Q: What does r2SCAN give for a Pb dopant on a Ta site (site 2 of 2) in hafnium tantalum niobium carbide (Hf2Ta2NbC5) in Cm, monoclinic (1 in every 6 substituted)?
A: The energy of substitution is 7.8 eV.

Q: What does PBE+D3(BJ) give for a neutral missing Se atom in NbMoS2Se2 in P-6m2, hexagonal (24 atoms per supercell)?
A: The average outward relaxation of the first-neighbor shell around the defect is 0.124 angstrom and the maximum change in position of a host atom is 0.175 angstrom.

Task: estimate the LDA result for a neutral Ba vacancy in BaSrTi2O6 in P4mm (40-atom cell, from the pure elements) (remark: doubtful: it includes the strain energy of another functional's geometry).
Answer: formation enthalpy 9.5 eV

Q: What does LDA give for titanium molybdenum sulfide (TiMo3S8) in P-6m2, hexagonal?
A: The near-Fermi-level density of states (DOS, window half-width ≈ 0.4 eV) is 0.144 states/eV per atom.

Q: What does PBEsol give for ordered Ta0.5Nb0.5Co3 in P4/mmm, tetragonal?
A: The cell volume per atom is 12 Å^3/atom.

Q: What does PBE give for the (010) surface of FeSb2 in Pnnm (6.5 Å film)?
A: The surface energy is 0.9 J/m².

Task: estimate the PBE result for a Ba dopant on a K site in NiKPS4 in P42/mnm, tetragonal (1 in every 4 substituted).
Answer: computed largest eigenvalue gap in the neighborhood of the Fermi level 0.438 eV and computed HOMO-LUMO gap 0.000 eV

Task: estimate the PBE result for ordered Hf0.75Ti0.25N in R-3m, rhombohedral.
Answer: near-Fermi-level density of states (DOS, window half-width ≈ 0.4 eV) 0.341 states/eV per atom

Task: estimate the PBE result for a neutral missing W atom (site 1 of 2) in ordered W0.5Mo0.5N in P3m1, trigonal (32-site supercell, all Δμ = 0 relative to the elemental phases).
Answer: formation enthalpy 0.1 eV

Task: estimate the r2SCAN result for a neutral missing I atom in Y3C2I in P-3m1, trigonal (24-site supercell, all Δμ = 0 relative to the elemental phases).
Answer: formation enthalpy 3.2 eV

Q: What does PBE give for the (0 1 0) surface plane of chromium titanium zirconium nitride (CrTiZrN3) in Imm2, orthorhombic (8.8 Å thick film)?
A: The net magnetic moment μ is 0.4 Bohr magnetons per atom.

Task: estimate the PBEsol result for silver lithium sulfide (Ag3LiS2) in Ibam, orthorhombic.
Answer: formation enthalpy -0.4 eV atom⁻¹

Task: estimate the r2SCAN+D3(BJ) result for the CuAu-type BiLi(1 1 0) surface (14.2 Å thick film).
Answer: near-Fermi-level density of states (DOS, window half-width ≈ 0.2 eV) 0.397 states/eV per atom

Q: What does PBEsol give for a (0001) film of Au2Ag (about 14 Å thick ({111} on the underlying cubic axes), with Ni for the outermost Au)?
A: The mean NN distance is 2.698 angstrom, the distance between the outermost atomic planes is 11.15 angstrom and the distance from a substituted site to the nearest host atom in the film is 2.616 angstrom.

Task: estimate the PBEsol result for TiIrSi2 in P21/m.
Answer: lattice parameter a 4.643 angstrom, lattice parameter b 3.992 angstrom, lattice constant c 6.105 angstrom, ρ_calc 8.816 g cm⁻³, mean NN distance 2.426 angstrom and lattice parameter β (conventional cell) 99.48 deg

Q: What does r2SCAN+D3(BJ) give for a two-dimensional structure of ZrNbS2Te2 in P2/m, monoclinic (1L nanosheet)?
A: The mean NN distance is 2.611 angstrom, the distance between the outermost atomic planes is 3.837 angstrom, the lattice parameter a is 3.613 angstrom and the lattice parameter b is 6.351 angstrom.

Task: estimate the optB86b-vdW result for the intermetallic NiCu2Al3(10-10) surface in P-3m1, trigonal (7.1 Å thick film).
Answer: near-Fermi-level density of states (DOS, window half-width ≈ 0.2 eV) 0.360 states/eV per atom

Q: What does PBEsol give for neutral P on the In site in CuPt-ordered In0.5Ga0.5P (28 atoms per supercell)?
A: The average outward relaxation of the first-neighbor shell around the defect is -0.112 angstrom and the maximum change in position of a host atom is 0.247 angstrom.

Q: What does PBE give for a Se dopant on an As site in CuPt-ordered GaAs0.5Sb0.5 in R3m, rhombohedral (1 in every 7 substituted)?
A: The near-Fermi-level density of states (DOS, window half-width ≈ 0.4 eV) is 0.118 states/eV per atom.

Task: estimate the PBEsol result for an In dopant on a Si site in HgSiN2 in R3m, rhombohedral (1 in every 7 substituted).
Answer: energy of substitution 1.2 eV

Q: What does WC give for the ordered Sc0.5In0.5N(0 1 0) surface in C2/m, monoclinic (8.0 Å thick film)?
A: The computed VBM–CBM gap is 0.0 eV.

Task: estimate the PBEsol result for a Cd dopant on a Pb site in antiperovskite PbCa3O in Pm-3m, cubic (1 in every 8 substituted) (remark: doubtful).
Answer: energy of substitution 1.4 eV

Q: What does PBE+D3(BJ) give for the lutetium trifluoride(10-10) surface in P-3m1, trigonal (9.9 Å thick film)?
A: The electron affinity (EA) is 2.2 eV.

Q: What does PBEsol give for the (0 1 0) surface plane of indium gallium aluminum phosphide (In2Ga2AlP5) in Cm, monoclinic (4.0 Å thick film)?
A: The electron affinity (EA) is 3.8 eV.